K2WOCl5 in I4mm | r2SCAN+U+rVV10 | m*_DOS (electrons): 4.2 m_0 | effective DOS Nc (T = 300 K): 2.2e+20 cm^-3 | separation between the lowest conduction band and the next one of the same spin: 0.03 eV | effective mass of holes: 7.9 m_0 | mdh*: 8.5 m_0 | valence-band effective DOS at 300 K: 6.2e+20 cm^-3
Zn₃ScLa₂ in P6₃/mmc, No. 194 | r²SCAN | absorption cross section per unit volume of a small sphere in water from 400 to 700 nm: 17 μm²/μm³ | absorption cross section per unit volume of a small sphere in water from 700 to 1350 nm: 4.1 μm²/μm³
AlFeLi₂O₄ in Pc, No. 7 | HSE06 | theoretical band gap: 4.79 eV
InCu₂Zr₂ in P4/mbm, No. 127 | r²SCAN | 5p-projected electron count per In site in the occupied bands: 2.6 | occupied In 5p band centre relative to EF: -2.69 eV
Mo₃Ti₅ in Pmm2, No. 25 | r²SCAN (remark: metallic, and in good metals electrons carry most of the heat) | B/G: 6.24 | longitudinal elastic wave velocity (vl): 5.21 km s⁻¹ | S-wave velocity VS: 1.89 km s⁻¹ | mean acoustic wave velocity: 2.15 km s⁻¹ | Debye temperature θD: 252 K | minimum lattice thermal conductivity: 0.78 W/m-K
PtSe in P4₂/mmc, No. 131 | r²SCAN | mean Bader charge on platinum atoms: 0.07 e | mean Bader charge on selenium atoms: -0.07 e
CuRh₄Nb₅ in P4/mmm, No. 123 | r²SCAN | E_form: -0.33 eV atom⁻¹
SrLaNiRuO6 in Pc | r2SCAN+U | average Bader volume of Sr: 15.3 Å^3 | average Bader volume of La: 17.5 Å^3 | average Bader volume of Ni: 8.4 Å^3 | average Bader volume of Ru: 9.6 Å^3 | average Bader volume of O: 11.8 Å^3
Ac₂CN₃Cl in Cmmm, No. 65 | r2SCAN+SOC | spin-orbit-induced spin splitting in the valence band: 0.00 meV | α (VB spin splitting): 0.00 eV Å | conduction band spin-splitting energy: 0.00 meV | spin-splitting strength α in the conduction band: 0.00 eV Å
LiBaGaSb2 in I-4m2 | r2SCAN+rVV10 shifted to the HSE06 gap | theoretical blueshift of the absorption onset from the bandgap: 0.03 eV | energy at which direct absorption first reaches 10 per micrometre: 1.37 eV | α_dir(589 nm): 29 per μm | ideal PCE at 0.5 μm absorber thickness (direct transitions only): 6.5 %
ZnCuTiSc in F4̄3m, No. 216 | r²SCAN | net magnetization: 0.36 μB/atom
CsGaBP₂O₉H in P2₁/c, No. 14 | r²SCAN | theoretical band gap: 5.71 eV